First-principles data

When the (101) surface of SrCuTeF in P4/nmm (ending in Te over CuF) is calculated with r2SCAN meta-GGA, the surface energy γ is 0.48 J m-2. We ran r2SCAN+rVV10 on the C<sub>12</sub>H<sub>12</sub>BN<sub>8</sub>Tl(1 0 0) surface in P-1 (Tl-terminated, with H beneath) and found that its surface energy γ is 0.28 J m-2. We ran r2SCAN meta-GGA on the Ti<sub>2</sub>GeSi(0 1 2) surface in P2<sub>1</sub>/m (TiGeSi-terminated, with Ti beneath) and found that its surface energy γ is 1.36 J m-2. When the (100) surface of BaIrIn4 in Pmma (ending in half a plane of In over In and BaIrIn) is calculated with r2SCAN meta-GGA, the surface energy γ is 0.94 J m-2. We ran r2SCAN meta-GGA on the Sr<sub>3</sub>W<sub>2</sub>O<sub>9</sub>(1 0 -2) surface in C2/c (O-terminated, with O and O beneath) and found that its surface energy γ is 0.59 J m-2. We ran r2SCAN meta-GGA on the Sr<sub>3</sub>Pt<sub>4</sub>Al<sub>4</sub>(1 1 0) surface in I-43m (terminated by a half layer of Sr, with Pt beneath) and found that its surface energy γ is 1.03 J m-2. When the Ba<sub>3</sub>TiO<sub>5</sub>(1 0 0) surface in I4/mcm (Ba-terminated, with 2 O beneath) is calculated with r2SCAN meta-GGA, the surface energy γ is 0.66 J m-2. When the WMo<sub>3</sub>(0 0 1) surface in P4/mmm (terminated by a half layer of Mo, with Mo and W beneath) is calculated with r2SCAN meta-GGA, the surface energy γ is 3.38 J m-2. We ran r2SCAN meta-GGA on the (010) surface of Zr2Ga3 in Fdd2 (ending in half a plane of Ga over Zr) and found that its surface energy γ is 1.87 J m-2. We ran r2SCAN meta-GGA on a (1 1 0) slab of O6 Sc1 Sn1 Ta1 in No. 102 (terminated by 3 O over Sc2Sn2Ta2O6) and found that its surface energy γ is 1.17 J m-2. We ran r2SCAN meta-GGA on the BaGa<sub>2</sub>H<sub>2</sub>(0001) surface in P-3m1 (terminated by a half layer of Ba, with H beneath) and found that its surface energy γ is 0.78 J m-2. We ran r2SCAN meta-GGA on the Sc<sub>2</sub>Mo<sub>3</sub>Si<sub>4</sub>(1 0 0) surface in Pnma (terminated by a half layer of Sc, with Si, Mo<sub>3</sub>Si<sub>2</sub>, Si, Si, Mo<sub>3</sub>Si<sub>2</sub>, Si, 4 Sc and Si beneath) and found that its surface energy γ is 2.29 J m-2.